First-principles data

harmonic transition-state theory on rev-vdW-DF2 gives the reaction CH3N(CH3)CH2CHN(CH3)CH3* → CH3N(CH3)CH2CH* + N(CH3)2* on Si-terminated CoSi2(111) (remark: this method missed its lab check on barriers) a log10 of the rate constant of the forward reaction in s⁻¹ at 200 °C of 7.9, a log10 of the rate constant of the forward reaction in s⁻¹ at 300 °C of 8.9, a log10 of the rate constant of the forward reaction in s⁻¹ at 400 °C of 9.6 and a log10(k_rev/s⁻¹) at 300 °C, per site at unit coverages of -0.5.
harmonic transition-state theory on r2SCAN+rVV10//rev-vdW-DF2 gives the reaction CH3F* → CH3* + F* on Ru(0001) (remark: the same calculation in rev-vdW-DF2 missed its lab check on barriers) a log10 of the rate constant of the forward reaction in s⁻¹ at 200 °C of -0.9, a log10 of the rate constant of the forward reaction in s⁻¹ at 300 °C of 1.3, a log10 of the rate constant of the forward reaction in s⁻¹ at 400 °C of 2.8, a log10(k_rev/s⁻¹) at 300 °C, per site at unit coverages of -11.0 and a log10 of the reaction probability per incident gas molecule at 300 °C of -9.9.
harmonic transition-state theory on RPBE//rev-vdW-DF2 gives CH2OH* → CH2* + OH* on Ir(111) (remark: further bonds break past the saddle) a log10 of the rate constant of the forward reaction in s⁻¹ at 200 °C of 8.0, a log10 of the rate constant of the forward reaction in s⁻¹ at 300 °C of 9.2, a log10 of the rate constant of the forward reaction in s⁻¹ at 400 °C of 10.0 and a log10(k_rev/s⁻¹) at 300 °C, per site at unit coverages of 9.8.
harmonic transition-state theory on RPBE//rev-vdW-DF2 gives the reaction Rh(C2H4)(Cp)* → Rh(C2H4)* + (Cp)* on Rh(211) (remark: no saddle, as the path falls straight to the products) a log10 of the rate constant of the forward reaction in s⁻¹ at 200 °C of 12.1, a log10 of the rate constant of the forward reaction in s⁻¹ at 300 °C of 12.3, a log10 of the rate constant of the forward reaction in s⁻¹ at 400 °C of 12.3 and a log10(k_rev/s⁻¹) at 300 °C, per site at unit coverages of 3.6.
harmonic transition-state theory on optB88-vdW//rev-vdW-DF2 predicts that C2H2(a) → 2 CH(a) over Mo(111) (remark: the same calculation in rev-vdW-DF2 missed its lab check on barriers; the saddle has no imaginary mode on a rigid slab) has a log10 of the rate constant of the forward reaction in s⁻¹ at 200 °C of 4.4, a log10 of the rate constant of the forward reaction in s⁻¹ at 300 °C of 6.0, a log10 of the rate constant of the forward reaction in s⁻¹ at 400 °C of 7.2, a log10(k_rev/s⁻¹) at 300 °C, per site at unit coverages of 5.6 and a log10 of the reaction probability per incident gas molecule at 300 °C of 0.0.
harmonic transition-state theory on RPBE//rev-vdW-DF2 predicts that conversion of the ring species cyclo[CH(CH2CH3)CH2CH2CH2CH2]* to cyclo[C(CH2CH3)CH2CH2CH2CH2]* with release of H* onto Al/Ni-terminated NiAl(110) (remark: the barrier may be too low, as DFT didn't follow the whole path; the reactant is unbound in this method, so this means little) has a log10 of the rate constant of the forward reaction in s⁻¹ at 200 °C of -3.5, a log10 of the rate constant of the forward reaction in s⁻¹ at 300 °C of -0.8 and a log10 of the rate constant of the forward reaction in s⁻¹ at 400 °C of 1.2.
harmonic transition-state theory on RPBE//rev-vdW-DF2 predicts that the dissociation of adsorbed CH3CH(CH3)N into adsorbed CH3C(CH3)N and H on Cu(111) has a log10 of the rate constant of the forward reaction in s⁻¹ at 200 °C of 2.6, a log10 of the rate constant of the forward reaction in s⁻¹ at 300 °C of 4.5, a log10 of the rate constant of the forward reaction in s⁻¹ at 400 °C of 5.8 and a log10(k_rev/s⁻¹) at 300 °C, per site at unit coverages of 1.6.
harmonic transition-state theory on optB88-vdW//rev-vdW-DF2 gives the dissociation of adsorbed AlH3 into adsorbed AlH2 and H on Ni(111) (remark: the same calculation in rev-vdW-DF2 missed its lab check on barriers; a reactant or product has no intact minimum; further bonds break past the saddle) a log10 of the rate constant of the forward reaction in s⁻¹ at 200 °C of 12.8, a log10 of the rate constant of the forward reaction in s⁻¹ at 300 °C of 12.9, a log10 of the rate constant of the forward reaction in s⁻¹ at 400 °C of 13.0 and a log10 of the reaction probability per incident gas molecule at 300 °C of 0.0.
harmonic transition-state theory on rev-vdW-DF2 gives the reaction CH2NH2* → CH2* + NH2* on Si-terminated MnP-type RhSi(011) (axes b < a < c) (remark: this method missed its lab check on barriers) a log10 of the rate constant of the forward reaction in s⁻¹ at 200 °C of 5.0, a log10 of the rate constant of the forward reaction in s⁻¹ at 300 °C of 6.5, a log10 of the rate constant of the forward reaction in s⁻¹ at 400 °C of 7.5 and a log10(k_rev/s⁻¹) at 300 °C, per site at unit coverages of 1.1.
harmonic transition-state theory on optB88-vdW//rev-vdW-DF2 predicts that the elementary step cyclo[CH(SiI2)CHCHCHCH]* → C5H5* + SiI2* on hexagonal MoSi2(10-11) (Si termination) (remark: the same calculation in rev-vdW-DF2 missed its lab check on barriers; the surface itself rearranges) has a log10 of the rate constant of the forward reaction in s⁻¹ at 200 °C of 5.4, a log10 of the rate constant of the forward reaction in s⁻¹ at 300 °C of 6.9, a log10 of the rate constant of the forward reaction in s⁻¹ at 400 °C of 8.0 and a log10(k_rev/s⁻¹) at 300 °C, per site at unit coverages of 5.0.
harmonic transition-state theory on RPBE//rev-vdW-DF2 predicts that the surface reaction cyclo[CH(SiH2)CHCHCHCH](ads) → Cp(ads) + SiH2(ads) on Si-terminated C49-TiSi2(021) (a < c < b setting) has a log10 of the rate constant of the forward reaction in s⁻¹ at 200 °C of 12.0, a log10 of the rate constant of the forward reaction in s⁻¹ at 300 °C of 12.6, a log10 of the rate constant of the forward reaction in s⁻¹ at 400 °C of 13.0 and a log10(k_rev/s⁻¹) at 300 °C, per site at unit coverages of 10.0.
harmonic transition-state theory on r2SCAN+rVV10//rev-vdW-DF2 gives the bond-breaking step that turns adsorbed NH3 into adsorbed NH2 plus hydrogen adatom on Co/Si-terminated CoSi(100) (remark: the same calculation in rev-vdW-DF2 missed its lab check on barriers; the slab's lower magnetic state isn't used) a log10 of the rate constant of the forward reaction in s⁻¹ at 200 °C of 0.9, a log10 of the rate constant of the forward reaction in s⁻¹ at 300 °C of 2.9, a log10 of the rate constant of the forward reaction in s⁻¹ at 400 °C of 4.3 and a log10 of the reaction probability per incident gas molecule at 300 °C of -1.6.
harmonic transition-state theory on RPBE//rev-vdW-DF2 gives Mo3Si(110), Si-terminated: cyclo[CCCHCHCH]* → CCHCHCHC* a log10 of the rate constant of the forward reaction in s⁻¹ at 200 °C of 1.9, a log10 of the rate constant of the forward reaction in s⁻¹ at 300 °C of 3.8, a log10 of the rate constant of the forward reaction in s⁻¹ at 400 °C of 5.2 and a log10 of the reverse rate constant in s⁻¹ at 300 °C of 6.7.
harmonic transition-state theory on rev-vdW-DF2 gives the reaction Mo(N(CH3)2)2* + H* → Mo(N(CH3)2)* + HN(CH3)2* on Si-terminated Mo5Si3(110) (remark: this method missed its lab check on barriers; the saddle is only one stage's, and another may be higher; DFT didn't follow the whole path) a log10 of the forward rate constant in s⁻¹ at 200 °C, per site at unit coverages of 2.5, a log10 of the forward rate constant in s⁻¹ at 300 °C, per site at unit coverages of 4.5, a log10 of the forward rate constant in s⁻¹ at 400 °C, per site at unit coverages of 5.9 and a log10(k_rev/s⁻¹) at 300 °C, per site at unit coverages of 7.7.
harmonic transition-state theory on rev-vdW-DF2 predicts that H loss from adsorbed MoO(NH2)Cl to give MoO(NH)Cl* and H* on β-Mo2N(001) with Mo/N termination (remark: this method missed its lab check on barriers) has a log10 of the rate constant of the forward reaction in s⁻¹ at 200 °C of 0.5, a log10 of the rate constant of the forward reaction in s⁻¹ at 300 °C of 2.7, a log10 of the rate constant of the forward reaction in s⁻¹ at 400 °C of 4.3 and a log10(k_rev/s⁻¹) at 300 °C, per site at unit coverages of 2.6.